Simulation summary

HSE06 predicts that the H interstitial near the SiO2/4H-SiC(1-100) interface (amorphous SiO2 layer, 5.6 Å away from interface 2, bonded to 1 oxygen when the charge is +1 and to 1 silicon when it is -1) (remark: one site in one model) has a total spin magnetization in charge state +1 of 0.00 Bohr magnetons, a closest-neighbor bond length of the H atom, to O, charge state +1 of 0.973 Å and a partial charge of the hydrogen atom from intrinsic atomic orbitals, charge state +1 of 0.44 e.

HSE06 gives H interstitial close to the Si(110)/SiO2 interface (d = 7.5 Å into Si from interface 2, 2-fold Si coordination for q = +1, 1-fold for q = -1) (remark: one site in one model) a total spin magnetization in charge state 0 of 1 Bohr magnetons, a closest-neighbor bond length of the H atom, to Si, charge state 0 of 1.614 Å, a partial charge of the hydrogen atom from intrinsic atomic orbitals, charge state 0 of -0.11 e and a largest atomic Hirshfeld spin population, on Si, charge state 0 of 0.21 Bohr magnetons.

HSE06 gives interstitial H near the interface of amorphous Al2O3 on amorphous InGa3Zn2O8 (2.4 Å into the amorphous Al2O3 from interface 2, bonded to 1 O at charge +1, bonded to 2 Al at charge -1) (remark: one site in one model) a total spin magnetization in charge state -1 of 0.00 Bohr magnetons, a closest-neighbor bond length of the H atom, to Al, charge state -1 of 1.707 Å and a partial charge of the hydrogen atom from intrinsic atomic orbitals, charge state -1 of -0.25 e.

HSE06 predicts that W on Ga's site with added H near the interface of amorphous SiO2 on amorphous InGaZnO4 (2.7 Å into the amorphous InGaZnO4 from interface 1) (remark: one site in one model) has a total spin magnetization in charge state 0 of 2 Bohr magnetons and a largest atomic Hirshfeld spin population, on W, charge state 0 of 1.50 Bohr magnetons.

HSE06 predicts that P substituting for the Si atom at a dangling-bond site (three Si back bonds) near the Al2O3/Si(001) interface (0.9 Å below the upper Al2O3/Si(001) interface (interface 1), in the Si) (remark: one site in one model) has a total spin magnetization in charge state 0 of 0.00 Bohr magnetons, a closest-neighbor bond length of the P atom, to Si, charge state 0 of 2.275 Å and a partial charge of the phosphorus atom from intrinsic atomic orbitals, charge state 0 of -0.21 e.

HSE06 predicts that a Si vacancy close to the SiO2/strained Si0.75Ge0.25(001) interface (in-plane lattice constant of Si) (in the Si0.75Ge0.25, 8.9 Å away from interface 2, site bonded to 1 germanium and 3 silicon atoms) (remark: one site in one model) has a total spin magnetization in charge state 0 of 0.00 Bohr magnetons and a smallest Si-Si interatomic distance across the vacant site (charge state 0) of 2.84 Å.

HSE06 gives V_O near the interfaces of a Hf0.5Zr0.5O2/SiO2 bilayer on Si(001) (2.3 Å into the amorphous SiO2 from interface 3, the second interface of SiO2 with Hf0.5Zr0.5O2, at a site bonded to 2 Si) (remark: one site in one model) a total spin magnetization in charge state +2 of 0.00 Bohr magnetons and a smallest Si-Si interatomic distance across the vacant site (charge state +2) of 6.16 Å.

HSE06 predicts that S interstitial impurity inside a free-standing trigonal-prismatic (2H) MoS2 monolayer (remark: the same atoms are lower as another defect; the spin is unsure; such sites, shapes and spins missed their lab check) has a net spin magnetic moment (q = -1) of 3 Bohr magnetons.

HSE06 predicts that V_O near the a-Al2O3/a-SiO2 interface (at a depth of 0.6 Å in amorphous Al2O3 from interface 1, with 1 Al and 1 Si nearest neighbors) (remark: one site in one model) has a total spin magnetization in charge state +2 of 0.00 Bohr magnetons and a d_min(Si-Al) across the vacancy, q = +2 of 4.01 Å.

HSE06 predicts that interstitial H near the interface of HfO2/SiO2 on Si(001) (0.2 Å into the amorphous SiO2 from interface 1, the upper (001) face of Si against SiO2, bonded to 2 Si at charge +1, bonded to 1 Si at charge -1) (remark: one site in one model) has a total spin magnetization in charge state -1 of 0.00 Bohr magnetons, a closest-neighbor bond length of the H atom, to Si, charge state -1 of 1.527 Å and a partial charge of the hydrogen atom from intrinsic atomic orbitals, charge state -1 of -0.19 e.

HSE06 predicts that V_O–2H complex near the interface of a-Al2O3 on a-InGaZn4O7 (a-Al2O3 side of interface 1, d = 0.7 Å) (remark: one site in one model; the passivant doesn't stay bonded at the defect) has a total spin magnetization in charge state +4 of 0.00 Bohr magnetons.

HSE06 gives interstitial O near the a-HfO2/a-InGaZn4O7 interface (3.3 Å into the amorphous InGaZn4O7 from interface 1, bonded to 1 O + 2 Zn at charge 0, bonded to 1 Hf + 3 Zn at charge -2) (remark: one site in one model; the defect moves or rebonds away from this site; its depth differs with its charge) a total spin magnetization in charge state -2 of 0.00 Bohr magnetons, a closest-neighbor bond length of the O atom, to Zn, charge state -2 of 1.886 Å and a partial charge of the oxygen atom from intrinsic atomic orbitals, charge state -2 of -1.28 e.

HSE06 predicts that near-interface N vacancy in Si3N4/Si(001) (2.4 Å from interface 1 in a-Si3N4, coordinated by 3 Si) (remark: one site in one model) has a total spin magnetization in charge state +1 of 0.00 Bohr magnetons and a smallest Si-Si interatomic distance across the vacant site (charge state +1) of 2.33 Å.

HSE06 predicts that oxygen-vacancy–nitrogen complex near the interface of an amorphous HfO2 film on amorphous InGa3Zn2O8 (a-HfO2 side of interface 1, d = 1.0 Å) (remark: one site in one model) has a total spin magnetization in charge state +2 of 1 Bohr magnetons, a closest-neighbor bond length of the N atom, to O, charge state +2 of 1.348 Å, a partial charge of the nitrogen atom from intrinsic atomic orbitals, charge state +2 of -0.38 e and a largest atomic Hirshfeld spin population, on N, charge state +2 of 0.60 Bohr magnetons.

HSE06 gives Pd_Te point defect in suspended monolayer 2H-MoTe2 (remark: may be a broken-symmetry spin state; such sites, shapes and spins missed their lab check) a net spin magnetic moment (q = -1) of 1 Bohr magnetons and a net spin magnetic moment (q = -2) of 2 Bohr magnetons.

HSE06 gives a near-interfacial (V_O + 2 H) defect in the a-Al2O3/bixbyite In2O3(001) heterostructure (a-Al2O3 side of interface 1, d = 1.9 Å) (remark: one site in one model; the passivant doesn't stay bonded at the defect) a total spin magnetization in charge state +4 of 0.00 Bohr magnetons.

HSE06 predicts that an N dangling bond (backed by three Ga) with S in place of the N near the interface of Al2O3 on GaN(0001) (1.3 Å deep in GaN, interface 2, N-face (000-1) GaN/Al2O3) (remark: one site in one model) has a total spin magnetization in charge state 0 of 0.00 Bohr magnetons, a closest-neighbor bond length of the S atom, to Ga, charge state 0 of 2.254 Å and a partial charge of the sulfur atom from intrinsic atomic orbitals, charge state 0 of -0.18 e.

HSE06 predicts that GaSe (monolayer, free-standing), defect: V_Se (remark: such sites, shapes and spins missed their lab check) has a net spin magnetic moment (q = +2) of 0.0 Bohr magnetons, a net spin magnetic moment (q = +1) of 1 Bohr magnetons, a net spin magnetic moment (q = 0) of 0.0 Bohr magnetons, a net spin magnetic moment (q = -1) of 1 Bohr magnetons and a net spin magnetic moment (q = -2) of 0.0 Bohr magnetons.

HSE06 gives H interstitial close to the Si(001)/HfO2 interface (0.6 Å into the Si from interface 1, the upper (001) face of Si against HfO2, bonded to 1 O at charge +1, bonded to 1 Hf + 1 Si at charge -1) (remark: one site in one model) a total spin magnetization in charge state 0 of 1 Bohr magnetons, a closest-neighbor bond length of the H atom, to Si, charge state 0 of 1.524 Å, a partial charge of the hydrogen atom from intrinsic atomic orbitals, charge state 0 of -0.17 e and a largest atomic Hirshfeld spin population, on Si, charge state 0 of 0.36 Bohr magnetons.

HSE06 gives Mo on Se's site beside a vacancy of Se across the layer in free-standing monolayer 2H-MoSe2 (remark: may be a broken-symmetry spin state; such sites, shapes and spins missed their lab check) a net spin magnetic moment (q = +1) of 1 Bohr magnetons, a net spin magnetic moment (q = -1) of 1 Bohr magnetons and a net spin magnetic moment (q = -2) of 0.0 Bohr magnetons.

HSE06 predicts that V_O near the a-Al2O3/a-InGaZnO4 interface (at a depth of 0.4 Å in amorphous Al2O3 from interface 2, with 2 Al and 2 In nearest neighbors) (remark: one site in one model) has a total spin magnetization in charge state 0 of 0.00 Bohr magnetons and a d_min(Al-In) across the vacancy, q = 0 of 2.87 Å.

HSE06 gives Sb-for-Ga substitution in a freestanding monolayer of GaS (remark: such sites, shapes and spins missed their lab check) a net spin magnetic moment (q = -2) of 0.0 Bohr magnetons, a shortest Sb–S bond length, charge state -2 of 2.52 Å and a Bader partial charge on the Sb atom, cell charge -2 of 0.09 e.

HSE06 predicts that Pb_S point defect in suspended monolayer 2H-WS2 (remark: such sites, shapes and spins missed their lab check) has a net spin magnetic moment (q = 0) of 2 Bohr magnetons, a shortest Pb–W bond length, charge state 0 of 3.06 Å, a Bader partial charge on the Pb atom, cell charge 0 of 0.58 e, a net spin magnetic moment (q = -1) of 1 Bohr magnetons, a shortest Pb–W bond length, charge state -1 of 2.99 Å and a Bader partial charge on the Pb atom, cell charge -1 of 0.41 e.

HSE06 gives a Ga dangling bond (backed by three N) with added F near the interface of Al2SiO5 on GaN(0001) (0.8 Å into the GaN from interface 1, the Ga face, (0001), of GaN against Al2SiO5) (remark: one site in one model; the passivant also bonds to other atoms) a total spin magnetization in charge state 0 of 0.00 Bohr magnetons, a closest-neighbor bond length of the F atom, to Ga, charge state 0 of 1.839 Å and a partial charge of the fluorine atom from intrinsic atomic orbitals, charge state 0 of -0.49 e.